With r2SCAN+D4, we obtain for YSc$_{3}$Hf$_{5}$Ge$_{8}$Se$_{24}$ (Cm, monoclinic) a compression modulus of 31 GPa.
With r2SCAN, we obtain for Nd$_{4}$SmTbTa$_{2}$N$_{8}$ (C2, monoclinic) a compression modulus of 173 GPa.
Calculations on In8Ga3N11 (P21) with r2SCAN yield a compression modulus of 154 GPa.
Calculations on Rb$_{2}$BaCr$_{2}$O$_{8}$ (R$\bar{3}$m, rhombohedral) with r2SCAN+rVV10 yield a compression modulus of 46 GPa.
With r2SCAN, we obtain for Ni$_{3}$P$_{2}$ (I4/mmm, tetragonal) a compression modulus of 166 GPa.
With r2SCAN+U, we obtain for ZnMo$_{2}$O$_{4}$ (Fd$\bar{3}$m, cubic) a compression modulus of 169 GPa.
With r2SCAN+rVV10, we obtain for NiPt2 (P-3m1) a compression modulus of 246 GPa.
Calculations on GeSi6C7 (P63) with r2SCAN yield a compression modulus of 223 GPa.
With r2SCAN+rVV10, we obtain for NaMgSb (P4/nmm, tetragonal) a compression modulus of 30 GPa.
Calculations on Ag2ZnSiTe4 (I-4) with r2SCAN yield a compression modulus of 47 GPa.
With r2SCAN+rVV10, we obtain for brannerite-type MgV$_{2}$O$_{6}$ a compression modulus of 93 GPa.
With r2SCAN, we obtain for La$_{2}$SnO (P2$_{1}$/c, monoclinic) a compression modulus of 54 GPa.
Calculations on Pt$_{2}$In$_{2}$Al (P$\bar{3}$m1, trigonal) with r2SCAN yield a compression modulus of 142 GPa.
With r2SCAN, we obtain for ordered Ta$_{4}$Se$_{0.5}$S$_{0.5}$ (C2/m, monoclinic) a compression modulus of 98 GPa.
With r2SCAN+rVV10, we obtain for InTe3 (Cmcm) a compression modulus of 39 GPa.
Calculations on PdBi$_{3}$ (Im$\bar{3}$, cubic) with r2SCAN yield a compression modulus of 65 GPa.
With r2SCAN, we obtain for LiCu3HfS4 (P-43m) a compression modulus of 53 GPa.
Calculations on Sc3Hf2Sn3 (Pnma) with r2SCAN yield a compression modulus of 90 GPa.
Calculations on Ag$_{8}$Ru$_{8}$O$_{27}$ (C222, orthorhombic) with r2SCAN yield a compression modulus of 147 GPa.
With r2SCAN+D4, we obtain for LiB$_{26}$N$_{26}$ (P$\bar{3}$, trigonal) a compression modulus of 148 GPa.
With r2SCAN, we obtain for Ag$_{2}$MgGeO$_{4}$ (Pc, monoclinic) a compression modulus of 97 GPa.
With r2SCAN+rVV10, we obtain for Sr$_{3}$Te$_{2}$Br$_{2}$ (R$\bar{3}$m, rhombohedral) a compression modulus of 21 GPa.
With r2SCAN+rVV10, we obtain for sulvanite Cu$_{3}$NbS$_{4}$ a compression modulus of 46 GPa.
Calculations on Co$_{7}$IrPt$_{24}$ (Pm$\bar{3}$m, cubic) with r2SCAN yield a compression modulus of 250 GPa.
With r2SCAN, we obtain for Cs$_{3}$BSe$_{3}$ (R$\bar{3}$c, rhombohedral) a compression modulus of 12 GPa.
Calculations on Ti20Ga7Sn8 (C2/m) with r2SCAN yield a compression modulus of 116 GPa.
With PBEsol, we obtain for Ta$_{2}$WAu (P4/nmm, tetragonal) a compression modulus of 237 GPa.
With r2SCAN, we obtain for SrNiGa$_{2}$Ge (I4mm, tetragonal) a compression modulus of 77 GPa.
With r2SCAN, we obtain for Mo2OsIr2N (P3m1) a compression modulus of 359 GPa.
With r2SCAN, we obtain for Ca$_{7}$Al$_{4}$Ge$_{6}$ (Amm2, orthorhombic) a compression modulus of 52 GPa.
Calculations on Rh2(TeO3)3 (Pnma) with r2SCAN yield a compression modulus of 88 GPa.
With r2SCAN, we obtain for YNi4Si (Cmmm) a compression modulus of 169 GPa.